DFT results

Au3F5HLi3 [Cm] was studied in DFT (PBEsol) (remark: doubtful), where its static dielectric constant equals 12.7.
MgCd3Se4 [R3m] was studied in DFT (r2SCAN), where its density equals 4.986 g/cm³, its mean distance to the nearest neighbour equals 2.624 Å, its lattice constant a equals 4.306 Å, its lattice constant c equals 42.15 Å and its mean distance from the Se site to its 4 nearest neighbours equals 2.637 Å.